DFT results

C2 V5 in No. 15, S interstitial defect (Sᵢ) | r²SCAN | V(host + one S atom) − V(host) 14.3 Å^3 | ΔM_tot of the cell on adding one S atom 0.00 Bohr magnetons
zircon-type YAsO₄ in No. 141, S interstitial defect (Sᵢ) | r²SCAN | V(host + one S atom) − V(host) 18.3 Å^3 | ΔM_tot of the cell on adding one S atom 0.00 Bohr magnetons
Cu5 Mg1 in No. 155, S interstitial defect (Sᵢ) | r²SCAN | V(host + one S atom) − V(host) 25.5 Å^3 | ΔM_tot of the cell on adding one S atom 0.00 Bohr magnetons
Hf2MoC3 in P-3m1, interstitial S | r²SCAN (remark: with one C atom pushed out of its site) | V(host + one S atom) − V(host) 25.4 Å^3
As2 O6 Pd1 in No. 162, S interstitial defect (Sᵢ) | r²SCAN | V(host + one S atom) − V(host) 34.4 Å^3 | ΔM_tot of the cell on adding one S atom 6 Bohr magnetons
Hf3 N4 Y1 in No. 194, S interstitial defect (Sᵢ) | r²SCAN (remark: with one N atom pushed out of its site) | V(host + one S atom) − V(host) 25.1 Å^3
C1 Hf4 N3 in No. 166, S interstitial defect (Sᵢ) | r²SCAN (remark: with one N atom pushed out of its site) | V(host + one S atom) − V(host) 23.7 Å^3
Ti3Ga2N in P4132, interstitial S | r²SCAN (remark: with one N atom pushed out of its site) | V(host + one S atom) − V(host) 24.8 Å^3
C2 Mn3 in No. 167, S interstitial defect (Sᵢ) | r²SCAN | V(host + one S atom) − V(host) 11.8 Å^3 | ΔM_tot of the cell on adding one S atom -2.11 Bohr magnetons
Ni7 Pd1 Si8 in No. 2, S interstitial defect (Sᵢ) | r²SCAN | V(host + one S atom) − V(host) 20.0 Å^3 | ΔM_tot of the cell on adding one S atom 0.00 Bohr magnetons
Co4 Fe1 Ga1 in No. 12, S interstitial defect (Sᵢ) | r²SCAN | V(host + one S atom) − V(host) 18.3 Å^3 | ΔM_tot of the cell on adding one S atom -2.5 Bohr magnetons